formula  case  functional  remark  result
reaction Ru(CH2CHCHCH2)(PhEt)* → Ru(CH2CHCCH2)(PhEt)* + H* on Ru(10-15)  PhEt: ethylbenzene  r²SCAN+rVV10//rev-vdW-DF2  the same calculation in rev-vdW-DF2 missed its lab check  activation barrier from the adsorbed reactant 0.69 eV; energy of the transition state relative to the gas-phase reactant -4.38 eV
bond scission of adsorbed BHCl2 that gives BHCl* and Cl* on rhodium (211)  -  r²SCAN+rVV10//rev-vdW-DF2  the same calculation in rev-vdW-DF2 missed its lab check; the slab's lower magnetic state isn't used  activation barrier from the adsorbed reactant 0.16 eV; energy of the transition state relative to the gas-phase reactant -2.27 eV
reaction Si(CH3)(N(CH3)2)* → N(CH3)2* + SiCH3* on Mo(110)  -  rev-vdW-DF2  this method missed its lab check  activation barrier from the adsorbed reactant 0.25 eV
bond scission of adsorbed CH2CC that gives CHCC* and H* on iridium (211)  -  optB88-vdW//rev-vdW-DF2  the same calculation in rev-vdW-DF2 missed its lab check  activation barrier from the adsorbed reactant 1.24 eV